[one-shot HSE06 on r²SCAN+rVV10 orbitals and geometries] free-standing Hf0.5Zr0.5O2 slab (parent phase: tetragonal P42/nmc, orientation: (101), cation layers: 6), indexed on a 3.6 × 3.6 × 5.2 Å cell, Hf and Zr in alternate planes, with 2 H2O taken up on each face, doped with 2 La for Hf and 1 O vacancy per 45 Å² cell, dopants in the second cation layer at the face with the higher vacuum level before doping (remark: the same calculation in r2SCAN+rVV10 missed its lab check; the doped film is only metastable with the dopants in the middle): seg. energy w.r.t. mid-film (negative means favorable) = -0.102 eV per La
[LDA on r²SCAN+rVV10 geometries] free-standing ZrO2 slab (parent phase: tetragonal P42/nmc, orientation: (101), cation layers: 6), indices on the 3.6×3.6×5.2 Å cell, (1×2) cell, no passivation, 2 La_Zr and 1 V_O per 91 Å² supercell, dopants directly beneath the surface cation layer (remark: the same calculation in r2SCAN+rVV10 missed its lab check; the doped film is only metastable with the dopants in the middle): seg. energy w.r.t. mid-film (negative means favorable) = -0.613 eV per La